DFT results

When tetragonal LiCuU2O2Se2 [P-4m2] is calculated with r²SCAN, the mean Li Bader volume is 3.3 Å^3, the mean Cu Bader volume is 15.1 Å^3, the mean U Bader volume is 19.9 Å^3, the mean O Bader volume is 12.0 Å^3 and the mean Se Bader volume is 28.2 Å^3.